- clean (110) surface of tungsten, surface W atom (bonded to 10 W, and to Cl of the adsorbate; level with the adsorbate-free surface's top heavy atom; one of 2 alike) beside reacted HCl (split into Cl (on W) and H (on W)), at a coverage of 0.88/nm²: r2SCAN on r2SCAN+rVV10 geometries (remark: other products may be lower) W Bader charge (ground state) 0.16 e, Bader charge of W with the core hole (hole charge included) -0.41 e, highest minus lowest initial-state W 4f7/2 core-level shift (CLS) among like atoms 0.09 eV